DFT results

cubic LiPdIn2 (Fm-3m, no. 225), H_i defect
functional: r²SCAN+rVV10
H binding energy (one added atom): -0.95 eV
relaxation volume of one H interstitial: 8.2 Å³

orthorhombic MnNiSi, H_i defect
functional: r²SCAN
H binding energy (one added atom): -0.65 eV
relaxation volume of one H interstitial: 2.3 Å³
H-induced change in net cell magnetic moment (one atom added): 0.22 μB
net magnetic moment reduction caused by one added H atom: -0.22 μB

cubic BiIn3Te4 (Pm-3m, no. 221), H_i defect
functional: r²SCAN+rVV10
remark: in a cell of 8 atoms
H binding energy (one added atom): -0.74 eV
relaxation volume of one H interstitial: 17.0 Å³

monoclinic NiPt3Si4 (Pm, no. 6), H_i defect
functional: r²SCAN
remark: in a cell of 16 atoms
H binding energy (one added atom): -1.28 eV
relaxation volume of one H interstitial: 4.3 Å³

rhombohedral Mg12FeO13 (R-3, no. 148), H_i defect
functional: r²SCAN+U
H binding energy (one added atom): -3.01 eV
relaxation volume of one H interstitial: 5.3 Å³
H-induced change in net cell magnetic moment (one atom added): -1 μB

cubic Sc6Ta2C7 (P4332, no. 212), H_i defect
functional: r²SCAN
H binding energy (one added atom): 1.34 eV
relaxation volume of one H interstitial: -2.9 Å³
H-induced change in net cell magnetic moment (one atom added): 0.00 μB

ScGa3 (I4/mmm), interstitial H
functional: r²SCAN
H binding energy (one added atom): -0.47 eV
relaxation volume of one H interstitial: 6.5 Å³
H-induced change in net cell magnetic moment (one atom added): 0.00 μB

tetragonal W9Tc11Zn3Si37 (P4mm, no. 99), H_i defect
functional: r²SCAN
H binding energy (one added atom): -1.60 eV